With HSE06 ΔSCF on HSE06+D3(BJ) geometries, we obtain for a W atom (bonded to 5 Se at 2.49 to 2.54 Å and 1 W at 3.09 Å; 2.5 Å from the defect's centre; 3.1 Å into the monolayer WSe2 from the interface) at a Se vacancy (charge -1; spin moment 1 μB; 1.6 Å into the monolayer WSe2 from the interface) in a stack of amorphous HfO2/monolayer WSe2 stack (remark: atoms' shifts narrowly missed their lab check; one small model of the interface; the mean of any spin-split line) a core-level W 4f binding-energy shift (relative to the mean line inside the monolayer WSe2 without the defect) of -0.64 eV. Calculations on the W_In–O_i pair in indium gallium zinc oxide (InGaZnO4) (P2/m) (Ga and Zn ordered in rows, charge +3, on the In site with 6 O at 2.17 to 2.23 Å and the O site with 1 Ga at 1.94 Å and 3 In at 2.21 to 2.23 Å, atom: W with 7 O at 1.88 to 2.24 Å, part of the defect) with r²SCAN ΔSCF (remark: such values missed their lab check, which had only other elements; less sure, as charge may have moved towards the hole) yield a ΔEB(W 4f) relative to W_Ga (q = +3) of -0.25 eV and a final-state relaxation contribution to the W 4f BE shift (reference: W on the Ga sublattice at charge +3) of -0.17 eV.